Simulation summary

wz-GaN with a cation-site In concentration of 41.7%, stress-free, one quasi-random Ga28In20N48 cell, single domain by r²SCAN+rVV10 (remark: not checked against measurements) => e33 1.02 C m⁻², e31 -0.52 C m⁻², e15 -0.38 C m⁻², piezoelectric stress constant e31,f of a clamped thin film -0.85 C m⁻²
Y,Ta-codoped polar orthorhombic Hf₀.₅Zr₀.₅O₂ (Pca2₁) with 6.25% Y and 6.25% Ta on the cation sites, stress-free, one quasi-random Hf14Zr14Y2Ta2O64 cell, single domain, axis 1 the long one and 3 along the polarization as counted from fluorite by r2SCAN (remark: not checked against measurements) => e33 -1.41 C m⁻², e31 -2.00 C m⁻², e32 -1.65 C m⁻², e15 -0.31 C m⁻², e24 0.70 C m⁻²
polar orthorhombic (Pca21) Hf₀.₅Zr₀.₅O₂ with Tm on 18.8% of the cation sites and compensating vacancies on 4.69% of the O sites, stress-free, one quasi-random Hf13Zr13Tm6O61 cell, single domain, axis 1 the long one and 3 along the polarization as counted from fluorite by PBEsol (remark: not checked against measurements; the polar phase is strongly distorted) => e33 -0.43 C m⁻², e31 0.30 C m⁻², e32 -0.60 C m⁻², e15 0.22 C m⁻², e24 0.83 C m⁻²
wz-Ga₀.₇₅Sc₀.₂₅N with a cation-site Gd concentration of 4.17%, stress-free, one quasi-random Ga34Sc12Gd2N48 cell, single domain by LDA (remark: not checked against measurements) => e33 1.76 C m⁻², e31 -0.56 C m⁻², e15 -0.30 C m⁻², piezoelectric stress constant e31,f of a clamped thin film -1.46 C m⁻²
orthorhombic (oIII, Pca2_1) Hf₀.₂₅Zr₀.₇₅O₂ with 6.25% of its oxygen sites left vacant without charge compensation, stress-free, one quasi-random Zr24Hf8O60 cell, single domain, axis 1 the long one and 3 along the polarization as counted from fluorite by r²SCAN+rVV10 (remark: not checked against measurements) => e33 -2.17 C m⁻², e31 -1.37 C m⁻², e32 -1.73 C m⁻², e15 -0.21 C m⁻², e24 0.63 C m⁻²
wurtzite AlN co-doped with Ca (4.17% of cation sites) and Ge (4.17% of cation sites), stress-free, one quasi-random Al44Ca2Ge2N48 cell, single domain by r2SCAN (remark: not checked against measurements) => e33 1.43 C m⁻², e31 -0.56 C m⁻², e15 -0.33 C m⁻², piezoelectric stress constant e31,f of a clamped thin film -0.98 C m⁻²
wurtzite AlN with Sc on 25% of the cation sites, (0001) film at -3% biaxial strain, one quasi-random Al36Sc12N48 cell, single domain by r²SCAN+rVV10 (remark: not checked against measurements) => e33 1.38 C m⁻², e31 -0.80 C m⁻², e15 -0.50 C m⁻², piezoelectric stress constant e31,f of a clamped thin film -1.37 C m⁻²
polar orthorhombic (Pca21) Hf0.5Zr0.5O2 with Nb on 12.5% of the cation sites and compensating vacancies on 3.12% of the cation sites, stress-free, one quasi-random Zr14Hf13Nb4O64 cell, single domain, axis 1 the long one and 3 along the polarization as counted from fluorite by LDA (remark: not checked against measurements) => e33 -1.50 C m⁻², e31 -1.50 C m⁻², e32 -1.52 C m⁻², e15 -0.20 C m⁻², e24 0.63 C m⁻²
wz-AlN with a cation-site Lu concentration of 8.33%, (0001) film at +3% biaxial strain, one quasi-random Al44Lu4N48 cell, single domain by r2SCAN (remark: not checked against measurements) => e33 2.33 C m⁻², e31 -0.47 C m⁻², e15 -0.09 C m⁻², piezoelectric stress constant e31,f of a clamped thin film -1.46 C m⁻²
polar orthorhombic (Pca21) HfO2 with Ti on 6.25% of the cation sites, (111) film at 0% biaxial strain, one quasi-random Hf30Ti2O64 cell, single domain, axis 1 the long one and 3 along the polarization as counted from fluorite by LDA (remark: not checked against measurements) => e33 -1.54 C m⁻², e31 -1.57 C m⁻², e32 -1.53 C m⁻², e15 -0.26 C m⁻², e24 0.75 C m⁻²
wurtzite AlN co-doped with Li (4.17% of cation sites) and Hf (8.33% of cation sites), stress-free, one quasi-random Al42Hf4Li2N48 cell, single domain by r2SCAN (remark: not checked against measurements) => e33 1.76 C m⁻², e31 -0.61 C m⁻², e15 -0.29 C m⁻², piezoelectric stress constant e31,f of a clamped thin film -1.25 C m⁻²
wurtzite GaN with Sc on 16.7% of the cation sites, (0001) film at -1% biaxial strain, one quasi-random Ga40Sc8N48 cell, single domain by LDA (remark: not checked against measurements) => e33 1.01 C m⁻², e31 -0.58 C m⁻², e15 -0.36 C m⁻², piezoelectric stress constant e31,f of a clamped thin film -0.96 C m⁻²
wurtzite GaN co-doped with Li (8.33% of cation sites) and Si (16.7% of cation sites), stress-free, one quasi-random Ga36Si8Li4N48 cell, single domain by r2SCAN (remark: not checked against measurements) => e33 0.73 C m⁻², e31 -0.34 C m⁻², e15 -0.25 C m⁻², piezoelectric stress constant e31,f of a clamped thin film -0.51 C m⁻²
orthorhombic Pca2_1 HfO₂ with La and Sc on 3.12% and 3.12% of the cation sites and compensating V_O on 1.56% of the O sites, stress-free, one quasi-random Hf30LaScO63 cell, single domain, axis 1 the long one and 3 along the polarization as counted from fluorite by HSE06 (remark: not checked against measurements) => e33 -1.32 C m⁻², e31 -1.77 C m⁻², e32 -1.53 C m⁻², e15 -0.32 C m⁻², e24 0.46 C m⁻²
wz-GaN with a cation-site Gd concentration of 33.3%, (0001) film at +2% biaxial strain, one quasi-random Ga32Gd16N48 cell, single domain by r2SCAN (remark: not checked against measurements) => e33 1.85 C m⁻², e31 -0.50 C m⁻², e15 -0.21 C m⁻², piezoelectric stress constant e31,f of a clamped thin film -1.42 C m⁻²
polar orthorhombic HfO₂ (space group Pca2₁), (011) film at 0% biaxial strain, single domain, axis 1 the long one and 3 along the polarization as counted from fluorite by PBEsol (remark: not checked against measurements) => e33 -1.34 C m⁻², e31 -1.53 C m⁻², e32 -1.40 C m⁻², e15 -0.23 C m⁻², e24 0.68 C m⁻²
wurtzite GaN with Mg on 12.5% of the cation sites and Mo on 4.17% of the cation sites, stress-free, one quasi-random Ga40Mg6Mo2N48 cell, single domain by r2SCAN (remark: not checked against measurements) => e33 0.90 C m⁻², e31 -0.39 C m⁻², e15 -0.23 C m⁻², piezoelectric stress constant e31,f of a clamped thin film -0.65 C m⁻²
wz-GaN with a cation-site La concentration of 16.7%, stress-free, one quasi-random Ga40La8N48 cell, single domain by r2SCAN (remark: not checked against measurements) => e33 0.85 C m⁻², e31 -0.49 C m⁻², e15 -0.43 C m⁻², piezoelectric stress constant e31,f of a clamped thin film -0.79 C m⁻²
wurtzite GaN with Ca on 16.7% of the cation sites and Si on 16.7% of the cation sites, (0001) film at +2% biaxial strain, one quasi-random Ga32Ca8Si8N48 cell, single domain by PBEsol (remark: not checked against measurements) => e33 1.13 C m⁻², e31 -0.24 C m⁻², e15 -0.17 C m⁻², piezoelectric stress constant e31,f of a clamped thin film -0.65 C m⁻²
w-Al₀.₇₅Sc₀.₂₅N with 6.25% Hf and 2.08% compensating vacancies on the cation sublattice, stress-free, one quasi-random Al32Sc12Hf3N48 cell, single domain by HSE06 (remark: not checked against measurements) => e33 2.77 C m⁻², e31 -0.66 C m⁻², e15 -0.20 C m⁻², piezoelectric stress constant e31,f of a clamped thin film -2.30 C m⁻²
wz-Ga₀.₇₅Sc₀.₂₅N with a cation-site Y concentration of 2.08%, stress-free, one quasi-random Ga35Sc12YN48 cell, single domain by r2SCAN (remark: not checked against measurements) => e33 1.51 C m⁻², e31 -0.50 C m⁻², e15 -0.27 C m⁻², piezoelectric stress constant e31,f of a clamped thin film -1.18 C m⁻²
wz-GaN with a cation-site Gd concentration of 16.7%, (0001) film at +1% biaxial strain, one quasi-random Ga40Gd8N48 cell, single domain by r²SCAN+rVV10 (remark: not checked against measurements) => e33 1.40 C m⁻², e31 -0.50 C m⁻², e15 -0.29 C m⁻², piezoelectric stress constant e31,f of a clamped thin film -1.05 C m⁻²
polar orthorhombic (Pca21) ZrO2, (111) film at +1% biaxial strain, single domain, axis 1 the long one and 3 along the polarization as counted from fluorite by r²SCAN+rVV10 (remark: not checked against measurements) => e33 -1.57 C m⁻², e31 -2.03 C m⁻², e32 -1.96 C m⁻², e15 -0.32 C m⁻², e24 0.74 C m⁻²
polar orthorhombic Hf₀.₅Zr₀.₅O₂ with both Si substitution (6.25% of cation sites) and uncompensated O-site vacancies (1.56% of O sites), stress-free, one quasi-random Hf15Zr15Si2O63 cell, single domain, axis 1 the long one and 3 along the polarization as counted from fluorite by r2SCAN (remark: not checked against measurements; the polar phase is strongly distorted) => e33 -1.66 C m⁻², e31 -2.12 C m⁻², e32 -1.42 C m⁻², e15 -0.40 C m⁻², e24 0.63 C m⁻²